{"compound": "LaCrO4", "space_group": "I41/amd", "method": "r²SCAN+U", "G [GPa]": 34.5, "modulus of elasticity in tension [GPa]": 94.0, "Poisson ratio (ν)": 0.36, "density [g/cm³]": 4.71, "hydrostatic bulk modulus [GPa]": 108, "elastic anisotropy index Aᵁ": 7.5}
{"compound": "C9H9N3O6RbS2V", "space_group": "P-1", "method": "r²SCAN+rVV10", "G [GPa]": 5.8, "modulus of elasticity in tension [GPa]": 15.6, "Poisson ratio (ν)": 0.35, "density [g/cm³]": 2.10, "hydrostatic bulk modulus [GPa]": 16.4, "elastic anisotropy index Aᵁ": 2.9}